{"compound": "Al2InScO6", "space_group": "P-3m1", "system": "(10-10) slab, slab thickness = 5.6 Å", "method": "SevenNet-l3i5 (machine-learned potential)", "surface formation energy [J/m²]": 0.9}
{"compound": "MoSeTe", "space_group": "R3m", "system": "isolated sheet, 1-layer slab", "method": "PBE+D3(BJ)", "remark": "doubtful", "E_vac − E_VBM [eV]": 5.5}
{"compound": "Mo2Nb2TiN5", "space_group": "P3m1", "system": "neutral Nb vacancy (V(Nb)) (site 2 of 2), 40-site supercell, all Δμ = 0 relative to the elemental phases", "method": "PET-MAD-S 1.6 (machine-learned potential)", "ΔE_f [eV]": 0.8}
{"compound": "WC-type niobium nitride", "system": "(11-20) slab, slab thickness = 8.9 Å", "method": "DFT (PBE)", "density of states within about 0.2 eV of the Fermi energy [states/eV per atom]": 0.558}
{"compound": "SnMoO5", "space_group": "P21/m", "system": "sheet, 1 layer", "method": "rev-vdW-DF2", "E_vac − E_VBM [eV]": 8.5}
{"compound": "SrRbCl3", "space_group": "Cmcm", "method": "DFT (PBEsol)", "remark": "doubtful: it includes the strain energy of another functional's geometry", "E_form [eV per atom]": -2.3}
{"compound": "In2Mg5", "space_group": "C2/m", "method": "DFT (PBE)", "In–neighbour distance averaged over the 10 closest atoms [Å]": 3.067}
{"compound": "PdCs2C2", "space_group": "P-3m1", "system": "B substitutional on C (B(C)), substitution level 1/12", "method": "r2SCAN meta-GGA", "remark": "doubtful", "substitution energy [eV]": 1.6}